First-principles data

Q: What does r2SCAN+rVV10 give for GeSiO₄ in Fmmm (at 12 GPa)?
A: The calculated smallest direct gap is 4.888 eV.

Measurements on unstrained SrTiO3 (Pm-3m) find a density of 5.13 g/cm³ (synthetic).
Q: What does DFT-PBE give for cubic perovskite SrTiO₃ ((001) biaxial strain, ε = -1.5%)?
A: The density is 5.080 g/cm³, the mean distance to the nearest neighbour is 2.112 Å, the shortest distance from Ti to its first shell of neighbours is 1.941 Å, the longest distance from Ti to its first shell of neighbours is 1.990 Å and the strain normal to the (001) plane is 0.983 %.

Q: What does PET-MAD-S 1.6 (machine-learned potential) give for ZrTiO₄ in Pmn2₁ ((001) biaxial strain, ε = +2%)?
A: The energy relative to the unstrained cell is 4.347 meV/atom and the mean in-plane stress, positive in tension is 1.834 GPa.

Task: estimate the Stillinger-Weber (force field) result for Cd₈S₄Te₃Se in P3m1.
Answer: volume 28.4 Å³/atom

Q: What does DFT-PBEsol give for Rb₂AuGaF₆ in Fm3̄m?
A: The lattice constant a is 8.716 Å, the density is 5.534 g/cm³ and the mean distance to the nearest neighbour is 2.212 Å.

Q: What does DFT-r2SCAN give for Mg4SeTe3 in P-4m2?
A: The mean electron mass is 0.24 m_e.

Task: estimate the DFT-PBEsol result for Pb₂ZrTiO₆ in Imm2.
Answer: volume 13.3 Å³/atom

Q: What does PET-MAD-S 1.6+D3(BJ) (machine-learned potential) give for HgBe₂SeTe₂ in Imm2?
A: The lowest optical phonon at the zone centre (negative if imaginary) is 36.17 cm⁻¹.